[RPBE//rev-vdW-DF2] reaction MoH2Cp2* → MoHCp2* + H* on Mo(110) precovered with 1.7 (Cp) per nm², simulation cell of 1.75 nm² in the surface plane (remark: the clean surface's value is doubtful): ΔΔE_TS (covered − clean, each vs. gas phase) = 0.95 eV
[r²SCAN+rVV10//rev-vdW-DF2] Ir(acac)3* → Ir(acac)2* + acac* on O-precovered Ir(111) (5.0 O/nm²), 1.61 nm² cell, acac: acetylacetonate (remark: the same calculation in rev-vdW-DF2 missed its lab check on clean surfaces' barriers; the clean surface was searched harder than the layer; DFT didn't follow the whole path; the clean surface's value is doubtful): ΔΔE_TS (covered − clean, each vs. gas phase) = 0.40 eV
[rev-vdW-DF2] reaction Ru(C2H5)Cp(CO)2* + H* → Ru(C2H5)(CO)2* + CpH* on Ru(0001) precovered with 7.5 H per nm², simulation cell of 1.59 nm² in the surface plane (remark: this method missed its lab check on clean surfaces' barriers; a lower path, on which other bonds change too, may exist; DFT didn't follow the whole path; the clean surface's cell may differ in width; the clean surface's value is doubtful): ΔΔE_TS (covered − clean, each vs. gas phase) = 0.80 eV
[rev-vdW-DF2] the reaction CO* → C* + O* on Al-terminated θ-CuAl2(001) precovered with 10.9 O per nm², 1.46 nm² cell (remark: this method missed its lab check on clean surfaces' barriers; the layer has a lower arrangement that the search missed; the saddle has no imaginary mode on a rigid slab; the surface itself rearranges; the layer rearranges into a higher form than its reference, and a lower one may exist; may include a further rebuilding of the surface; the saddle is mainly another motion than the bond's breaking): ΔΔE_TS (covered − clean, each vs. gas phase) = -0.18 eV
[rev-vdW-DF2] the reaction Ni(Cp)* → Ni* + (Cp)* on Al/Ni-terminated NiAl(110) precovered with 12.8 Al per nm², 0.94 nm² cell (remark: this method missed its lab check on clean surfaces' barriers; the barrier may be too high, as the path starts above the reactants' lowest state; the saddle is mainly another motion than the bond's breaking; it binds differently on the clean surface): ΔΔE_TS (covered − clean, each vs. gas phase) = -1.48 eV
[r²SCAN+rVV10//rev-vdW-DF2] RhCl(CO)2(ads) → Rh(CO)2(ads) + Cl(ads) on Rh(111) at a CO precoverage of 7.9 nm⁻², simulation cell of 1.01 nm² in the surface plane (remark: the same calculation in rev-vdW-DF2 missed its lab check on clean surfaces' barriers; the barrier may be too high, as the path starts above the reactants' lowest state; the layer rearranges into a higher form than its reference, and a lower one may exist; the slab's lower magnetic state isn't used): ΔΔE_TS (covered − clean, each vs. gas phase) = 1.57 eV
[rev-vdW-DF2] MoF6(a) → MoF5(a) + F(a) on Si-terminated t-MoSi2(112) predosed to a coverage of 7.3 H atoms/nm², simulation cell of 1.24 nm² in the surface plane (remark: this method missed its lab check on clean surfaces' barriers; the surface itself rearranges; the layer rearranges into a higher form than its reference, and a lower one may exist; the saddle is mainly another motion than the bond's breaking; the clean surface's value is doubtful): ΔΔE_TS (covered − clean, each vs. gas phase) = 0.40 eV
[r²SCAN+rVV10//rev-vdW-DF2] the reaction SiH2Cl2* → SiHCl2* + H* on Co/Si-terminated CoSi(100) precovered with 8.5 Cl per nm², 1.17 nm² cell (remark: the same calculation in rev-vdW-DF2 missed its lab check on clean surfaces' barriers; the surface itself rearranges; the energy of spin polarization is rev-vdW-DF2's; getting through the layer probably has a higher barrier; the slab's lower magnetic state isn't used; it binds differently on the clean surface; the top lies below the separated reactants or products): ΔΔE_TS (covered − clean, each vs. gas phase) = 2.03 eV
[r²SCAN+rVV10//rev-vdW-DF2] the reaction Ni(acac)2* + H* → Ni(acac)* + Hacac* on Ni/Si-terminated NiSi(111) precovered with 2.6 H per nm², 1.54 nm² cell, Hacac: acetylacetone (enol), acac: acetylacetonate (remark: the same calculation in rev-vdW-DF2 missed its lab check on clean surfaces' barriers; only an estimate, as no saddle converged; it binds differently on the clean surface; the clean surface's cell may differ in width; the clean surface's value is doubtful): ΔΔE_TS (covered − clean, each vs. gas phase) = 1.26 eV
[RPBE//rev-vdW-DF2] the reaction Co(CO)3(NO)* → Co(CO)2(NO)* + CO* on Si-terminated CoSi2(111) precovered with 16.1 Si per nm², 1.12 nm² cell (remark: it binds differently on the clean surface; the clean surface's value is doubtful): ΔΔE_TS (covered − clean, each vs. gas phase) = 0.50 eV